Simulation summary

According to DFT (r2SCAN), ZrFe5Ge (space group Pnma, #62) has a V/N of 14 Å^3/atom.